First-principles data

[r²SCAN on HSE06 geometries] GaN, nitrogen-on-gallium antisite, charge -1, spin 1/2, about Cs symmetry, nucleus: Ga with 4 N at 1.92 to 1.99 Å, 2.75 Å from the atom with the most spin, mean of 2 alike: ⁶⁹Ga quadrupole coupling constant = 14.9 MHz, spin-up minus spin-down electron count in the atom's Voronoi cell = 0.025 electrons
[r²SCAN on HSE06 geometries] β-Ga2O3, native oxygen interstitial neighboring a native oxygen interstitial, charge -1, spin 1/2, about Ci symmetry, nucleus: Ga with 4 O at 1.84 to 1.88 Å, 2.48 Å from the atom with the most spin, mean of 2 alike (remark: this charge is never the stable one): ⁶⁹Ga quadrupole coupling constant = -14.1 MHz, spin-up minus spin-down electron count in the atom's Voronoi cell = 0.000 electrons